Calculated properties

| Compound | Space group | System | Method | Remark | Result |
|---|---|---|---|---|---|
| MoSSe | - | P atom occupying a S lattice site in a sheet, 1 of 12 replaced | r2SCAN meta-GGA | doubtful | electron affinity 5.69 eV |
| 3R-CuGaO2 | - | Mo atom occupying a Ga lattice site, 25% Mo doping | r2SCAN meta-GGA | doubtful: two programs disagree under PBEsol | largest spin moment on one atom 2.484 μB |
| ZrPtZn | P-62m | - | WC | - | theoretical band gap 0.00 eV |
| (010)-oriented orthorhombic Cd3Se2Te surface | No. 43 | 6.6 Å slab | HSE06 hybrid DFT | - | theoretical band gap 2.32 eV |
| rhombohedral Ru | No. 166 | - | r2SCAN+SOC | - | density of states within about 0.2 eV of the Fermi level 0.835 states/eV per atom; mean Fermi velocity 5.543 10⁵ m/s |
| monoclinic ordered Ga0.2Al0.8P0.2As0.8 | No. 8 | - | DFT (PBEsol) | doubtful | mean electron mass 0.32 m_e |
| tetragonal W2Mo5 | No. 139 | neutral W on the Mo site (next to 8 Mo), Mo-rich case, periodic cell with 35 atoms | HSE06 hybrid DFT | doubtful: it includes the strain energy of another functional's geometry | defect formation energy -0.03 eV |
| orthorhombic ZrIrGa2 | No. 63 | Mo atom occupying a Zr lattice site, 1 of 8 replaced | r2SCAN meta-GGA | - | density of states within about 0.4 eV of the Fermi level 0.362 states/eV per atom |
| (11-20)-oriented rhombohedral MgCo4Ga3 surface | No. 166 | 8.1 Å slab | HISS | doubtful: it includes the strain energy of another functional's geometry | surface energy 2.22 J/m2 |
| (001)-oriented orthorhombic Ta5NbMo6 surface | No. 71 | 13.5 Å slab | DFT (PBEsol) | - | density of states within about 0.2 eV of the Fermi level 0.828 states/eV per atom |
| tetragonal Ba2RhAuN | No. 123 | - | r2SCAN meta-GGA | - | volume 25.0 Å³/atom |
| Ti2Bi | I4/mmm | (100) surface, 6.1 Å film | BEEF-vdW | doubtful: it includes the strain energy of another functional's geometry | surface energy 1.28 J/m2 |
| tetragonal Ba3Mg4Zn4 | No. 121 | La atom occupying a Ba lattice site, 1 of 9 replaced | DFT (PBEsol) | - | density of states within about 0.4 eV of the Fermi level 0.809 states/eV per atom |
| SbSeCl | - | I atom occupying a Cl lattice site in a sheet, 1 of 12 replaced | PET-MAD-S 1.6 (machine-learned potential) | - | substitution energy 0.51 eV |
| TaV3Ga2C2 | P3m1 | Fe substituting for V (site 1 of 3), 8.33% Fe | TM | doubtful | net spin moment of the cell 1.729 μB |
| ScRh2Pt | P4/mmm | - | r2SCAN meta-GGA | - | lattice constant a 3.942 Å; lattice constant c 3.882 Å |
| (11-20)-oriented hexagonal HfNb2WN4 surface | No. 187 | 7.4 Å slab | r2SCAN+SOC | - | density of states within about 0.2 eV of the Fermi level 0.383 states/eV per atom |
| tetragonal Hg7STe6 | No. 119 | Au atom occupying a Hg lattice site (site 4 of 4), 1 of 14 replaced | r2SCAN+rVV10 | doubtful | net spin moment of the cell 0.333 μB; largest spin moment on one atom 0.047 μB |
| Y6ScAlN8 | R-3m | neutral Y vacancy (site 2 of 3), 48-atom cell | HSE06 hybrid DFT | doubtful: the moment doesn't fit the electron count, so bands are partly filled on this k-mesh | theoretical widest gap near the Fermi level 1.095 eV; theoretical gap between filled and empty levels 0.000 eV; net spin moment of the cell 2.5 μB; largest spin moment on one atom 0.360 μB |
| Ir4Rh | I4/m | (110) surface, 4.3 Å film | HSE06 hybrid DFT | doubtful: it includes the strain energy of another functional's geometry | surface energy 3.60 J/m2 |
| rhombohedral In3GaAl3N7 | No. 160 | neutral vacant In site (site 3 of 3), supercell size: 42 atoms | r2SCAN meta-GGA | - | theoretical widest gap near the Fermi level 0.263 eV; theoretical gap between filled and empty levels 0.263 eV |
| Hf2ZrTiSe8 | P1 | Cl substituting for Se (site 4 of 8), 1 in 16 | r2SCAN+D3(BJ) | - | substitution energy -0.56 eV |
| cubic Ba2YPdO6 | No. 225 | La atom occupying an Y lattice site, 1 of 4 replaced | HSE06 hybrid DFT | - | density of states within about 0.4 eV of the Fermi level 0.728 states/eV per atom |
| wurtzite MgTe | - | P atom occupying a Mg lattice site, 1 of 24 replaced | MACE-MPA-0+D3(BJ) (machine-learned potential) | - | substitution energy 3.82 eV |